DFT results

Ga4AsN3 (#215) by GFN1-xTB (tight binding) → mixing enthalpy with respect to F-43m GaAs and F-43m GaN -39.81 meV per atom